Computed values

Within SCAN, TiTaMo4 [Cmmm] (remark: doubtful: it includes the strain energy of another functional's geometry) is found to have a formation energy of -0.2 eV per atom.
Within HSE06, GeZnSi2O6 [P3m1, No. 156] (remark: doubtful: it includes the strain energy of another functional's geometry) is found to have a formation energy of -1.5 eV per atom.
BaYFe2O5 [P4/mmm, No. 123] was studied in OFR2 (remark: not the ground state; doubtful: it includes the strain energy of another functional's geometry), where its formation energy equals -2.3 eV per atom.
Within r2SCAN, TiNi6Si [P4/mmm] is found to have a formation energy of -0.4 eV per atom.
Within WC, Ba2AlNbO6 [Fm-3m, No. 225] (remark: doubtful: it includes the strain energy of another functional's geometry) is found to have a formation energy of -3.2 eV per atom.
Within LDA, Ti2Ta3Hf3 [Immm] (remark: doubtful: it includes the strain energy of another functional's geometry) is found to have a formation energy of 0.2 eV per atom.
HfZrSiO6 [P3m1] was studied in PBEsol, where its formation energy equals -2.9 eV per atom.
KAgZn2F6 [P4/mmm, No. 123] was studied in PBEsol, where its formation energy equals -2.1 eV per atom.
Within MACE-MPA-0 (machine-learned potential), Hf2Ti2Ge3 [C2/m, No. 12] is found to have a formation energy of -0.5 eV per atom.
Pd3InSn2Sb6 [R-3, No. 148] was studied in r²SCAN+rVV10 (remark: doubtful: it includes the strain energy of another functional's geometry), where its formation energy equals -0.2 eV per atom.
TaCoNiGa [F-43m, No. 216] was studied in PET-OMat-S (machine-learned potential), where its formation energy equals -0.3 eV per atom.
Mg3Y4Sn [R-3m] was studied in PET-OMAD-S (machine-learned potential), where its formation energy equals -0.3 eV per atom.
Within RPA@r²SCAN, PbLa2Se3 [P-3m1, No. 164] is found to have a formation energy of -1.6 eV per atom.
Ge3Si3C4 [Imm2, No. 44] was studied in OFR2 (remark: doubtful: it includes the strain energy of another functional's geometry), where its formation energy equals 0.3 eV per atom.
Within r2SCAN, Ga2Al2NP3 [Cm, No. 8] is found to have a formation energy of -0.6 eV per atom.
Within optPBE-vdW, CoPt [Amm2, No. 38] (remark: doubtful: it includes the strain energy of another functional's geometry) is found to have a formation energy of 0.0 eV per atom. In the lab, CoPt (P4/mmm) shows a formation enthalpy of -26.8 kJ/mol, or -0.139 eV/atom (ordered).